Computed values

Mg2HfGa5 (space group I4/mmm), (100) surface, 4.0 Å film; r2SCAN meta-GGA; γ$_{surf}$: 1.0 J/m2
MnPt2Zn8 (space group Immm), (010) surface, 10.5 Å film; optB88-vdW (remark: not the ground state; doubtful: it includes the strain energy of another functional's geometry); γ$_{surf}$: 1.3 J/m2
Nb$_{2}$ZnAl$_{3}$ (10-10) surface (space group P6$_{3}$/mmc), 4.4 Å film; HSE06 hybrid DFT (remark: doubtful: it includes the strain energy of another functional's geometry); γ$_{surf}$: 2.1 J/m2
Ag$_{5}$Al$_{2}$ (110) surface (space group I4/mmm), 8.7 Å film; DFT-LDA (remark: doubtful: it includes the strain energy of another functional's geometry); γ$_{surf}$: 1.3 J/m2
LaRh$_{2}$SbAs (100) surface (space group P4/nmm), 4.4 Å film; MS1 (remark: doubtful: it includes the strain energy of another functional's geometry); γ$_{surf}$: 1.0 J/m2
Ca2CuF8 (space group C2/m), (100) surface, 8.9 Å film; r2SCAN+SOC; γ$_{surf}$: 0.6 J/m2
BaIrNiAs$_{2}$ (100) surface (space group I-4m2), 10.0 Å film; rev-vdW-DF2 (remark: doubtful: it includes the strain energy of another functional's geometry); γ$_{surf}$: 0.9 J/m2
Ti$_{2}$RhN (11-20) surface (space group R-3m), 4.4 Å film; DFT (PBEsol); γ$_{surf}$: 2.6 J/m2
Ca$_{2}$AlBiO$_{6}$ (010) surface (space group P2$_{1}$/c), 5.6 Å film; DFT-LDA (remark: doubtful: it includes the strain energy of another functional's geometry); γ$_{surf}$: 1.3 J/m2
Ca$_{2}$MgO$_{3}$ (11-20) surface (space group P-3m1), 4.9 Å film; r2SCAN+D3(BJ); γ$_{surf}$: 2.0 J/m2
TiW$_{2}$NbO$_{8}$ (100) surface (space group Cmmm), 10.1 Å film; HSE06 hybrid DFT (remark: doubtful: it includes the strain energy of another functional's geometry); γ$_{surf}$: 1.1 J/m2
PbCdSnTe$_{3}$ (010) surface (space group Imm2), 6.3 Å film; DFT-LDA (remark: doubtful: it includes the strain energy of another functional's geometry); γ$_{surf}$: 0.2 J/m2
Ta$_{3}$IrRh$_{2}$ (101) surface (space group P4/mmm), 5.5 Å film; DFT (PBEsol); γ$_{surf}$: 3.0 J/m2
Nb8Ni (space group I4/mmm), (100) surface, 4.8 Å film; DFT (PBEsol); γ$_{surf}$: 2.7 J/m2
Ta$_{2}$WMo$_{8}$ (001) surface (space group C2/m), 6.8 Å film; EAM (force field); γ$_{surf}$: 2.6 J/m2
NbRuNiAl (100) surface (space group I-4m2), 8.0 Å film; HSE06 hybrid DFT (remark: doubtful: it includes the strain energy of another functional's geometry); γ$_{surf}$: 2.6 J/m2
NdRu2Ge2 (space group I4/mmm), (1 0 0) surface plane, thickness t = 6.3 Å; MACE-MPA-0 (machine-learned potential); γ$_{surf}$: 1.7 J/m2
CuAl$_{4}$ (10-11) surface (space group R-3m), 7.3 Å film; SevenNet-0 (machine-learned potential); γ$_{surf}$: 0.7 J/m2
Pd2Ni6N (space group Fm-3m), (111) surface, 16.9 Å film; r2SCAN+rVV10; γ$_{surf}$: 2.3 J/m2
IrRh2Pt (space group P4/mmm), (110) surface, 9.6 Å film; DFT (PBEsol); γ$_{surf}$: 2.9 J/m2
Mg$_{2}$Y$_{3}$Au$_{2}$AgIn (110) surface (space group Amm2), 5.8 Å film; DFT (PBEsol); γ$_{surf}$: 1.3 J/m2
YRh$_{2}$B$_{2}$C (100) surface (space group I4/mmm), 9.4 Å film; r2SCAN meta-GGA; γ$_{surf}$: 2.0 J/m2
ZrCoGe (space group Pnma), (001) surface, 7.1 Å film; HSE06 hybrid DFT (remark: doubtful: it includes the strain energy of another functional's geometry); γ$_{surf}$: 2.6 J/m2
OsAl2 (space group I4/mmm), (001) surface, 8.3 Å film; PET-MAD-S 1.6+D3(BJ) (machine-learned potential); γ$_{surf}$: 2.3 J/m2